DFT results

A neutral O monovacancy (site 1 of 3) in IrO6Sr3 in P21/c, #14 (cell size N_atoms = 40) was studied in HSE12 (remark: not the ground state), where its calculated maximum bandgap in the neighbourhood of the Fermi energy equals 0.945 eV, its calculated electronic gap between occupied and empty levels equals 0.945 eV, its total spin moment ms of the cell equals 10 μ_B and its largest local magnetic moment (spin contribution) equals 1.501 μ_B. Within r²SCAN+SOC, the (100) surface of HfCuSiAs in P4/nmm (3.6 Å film) is found to have a density of states N(E) averaged over approximately EF ± 0.2 eV of 0.344 states/eV per atom. Within PET-OMat-S+D3(BJ) (machine-learned potential), C3Ge3SiSn in Cm, #8 is found to have a formation energy referenced to the Fmm2 phases of Ge3Si2C3 and Ge3Sn2C3 of -11.29 meV atom⁻¹. Within HSE12s, Zn substituting for Pb in Sc2Pd2Pb in P4/mbm (1 in 6) is found to have a density of states N(E) averaged over approximately EF ± 0.4 eV of 0.460 states/eV per atom. Mg substituting for Sc in C14 Laves phase ScTc2 in P63/mmc (1 in 12) was studied in r2SCAN, where its density of states N(E) averaged over approximately EF ± 0.4 eV equals 0.815 states/eV per atom. Within PBEsol, BaSr3Cu2Si4O14 in Cm is found to have a ΔEf of -2.62 eV per atom. The (0001) surface plane of F6MgMn2 in R-3, #148 (10.1 Å slab) was studied in HSE12, where its conduction band minimum below the vacuum level equals 2.54 eV. Within r2SCAN, neutral N at an interstitial site in MoSiTi in Pnma, #62 (cell size N_atoms = 24) is found to have a density of states N(E) averaged over approximately EF ± 0.4 eV of 0.516 states/eV per atom.